Computed values

PBEsol ΔSCF on r²SCAN geometries run on anatase TiO2 (I41/amd), vacancy of Ti next to interstitial H, charge -3, atom: O with 1 H at 0.99 Å and 2 Ti at 1.97 Å, 1.0 Å from the defect (remark: such values missed their lab check) finished: change in oxygen 1s binding energy from its perfect-crystal value = 0.64 eV
r²SCAN ΔSCF on HSE06 geometries run on film of ZrO₂ on SiO₂-covered Si(001), O atom (bonded to 1 Si at 1.61 Å and 2 Zr at 2.11 to 2.27 Å; 0.4 Å into the amorphous SiO2 from the SiO2/ZrO2 interface nearest the channel's lower face) in a stack (remark: atoms' shifts narrowly missed their lab check; one small model of the interface) finished: O 1s CLS (ref. mean BE inside a-SiO₂ on the upper channel surface) = -0.57 eV